Computed values

La8CoNi2 [C2/m] by r²SCAN => plasma frequency ω_p 1.94 eV, r.m.s. Fermi speed 2.26 ×10⁵ m/s, resistivity–mean free path product (ρλ) 32.0 ×10⁻¹⁶ Ω m², minimum plasma frequency 1.66 eV, highest plasma frequency ω_p in any direction 2.24 eV, resistivity × MFP along the best axis 25.2 ×10⁻¹⁶ Ω m²
SrCa7Mn7TiO23 [P1] by r2SCAN+U => plasma frequency ω_p 1.68 eV, r.m.s. Fermi speed 3.88 ×10⁵ m/s, resistivity–mean free path product (ρλ) 72.0 ×10⁻¹⁶ Ω m², minimum plasma frequency 1.46 eV, highest plasma frequency ω_p in any direction 1.90 eV, resistivity × MFP along the best axis 58.8 ×10⁻¹⁶ Ω m²
AgCuGeF6 [P-31c] by r²SCAN => plasma frequency ω_p 0.50 eV, r.m.s. Fermi speed 1.38 ×10⁵ m/s, resistivity–mean free path product (ρλ) 533 ×10⁻¹⁶ Ω m², minimum plasma frequency 0.49 eV, highest plasma frequency ω_p in any direction 0.50 eV, resistivity × MFP along the best axis 506 ×10⁻¹⁶ Ω m²
FeMo2Te4 [P1] by r2SCAN+rVV10 => plasma frequency ω_p 0.71 eV, r.m.s. Fermi speed 1.95 ×10⁵ m/s, resistivity–mean free path product (ρλ) 207 ×10⁻¹⁶ Ω m², minimum plasma frequency 0.61 eV, highest plasma frequency ω_p in any direction 0.85 eV, resistivity × MFP along the best axis 158 ×10⁻¹⁶ Ω m²
Hf2SnP [P63/mmc] by r²SCAN => plasma frequency ω_p 4.21 eV, r.m.s. Fermi speed 4.32 ×10⁵ m/s, resistivity–mean free path product (ρλ) 13.3 ×10⁻¹⁶ Ω m², minimum plasma frequency 3.84 eV, highest plasma frequency ω_p in any direction 4.38 eV, resistivity × MFP along the best axis 12.1 ×10⁻¹⁶ Ω m²
Ba3AgAu2 [Cmmm] by r²SCAN => plasma frequency ω_p 4.81 eV, r.m.s. Fermi speed 5.82 ×10⁵ m/s, resistivity–mean free path product (ρλ) 13.1 ×10⁻¹⁶ Ω m², minimum plasma frequency 4.35 eV, highest plasma frequency ω_p in any direction 5.04 eV, resistivity × MFP along the best axis 11.8 ×10⁻¹⁶ Ω m²
Rh3Zn2Ge [P-3m1] by r²SCAN => plasma frequency ω_p 4.46 eV, r.m.s. Fermi speed 6.76 ×10⁵ m/s, resistivity–mean free path product (ρλ) 19.5 ×10⁻¹⁶ Ω m², minimum plasma frequency 3.22 eV, highest plasma frequency ω_p in any direction 4.97 eV, resistivity × MFP along the best axis 16.5 ×10⁻¹⁶ Ω m²
La2AuZn3 [Pmm2] by r²SCAN => plasma frequency ω_p 3.70 eV, r.m.s. Fermi speed 3.84 ×10⁵ m/s, resistivity–mean free path product (ρλ) 15.1 ×10⁻¹⁶ Ω m², minimum plasma frequency 3.57 eV, highest plasma frequency ω_p in any direction 3.82 eV, resistivity × MFP along the best axis 13.4 ×10⁻¹⁶ Ω m²